Calculated properties

yttrium nickel selenide Y2Ni2Se in R-3m / r²SCAN / resistivity times mean free path along worst axis 40.1 ×10⁻¹⁶ Ω m²
Ba3OSeS in P2_1/m / r2SCAN+rVV10 / field gradient Vzz (S) 1.34 ×10²¹ V/m² / field gradient's asymmetry (S) 0.39 / quadrupole coupling size (S) 2.25 MHz / highest NQR line (S) 1.15 MHz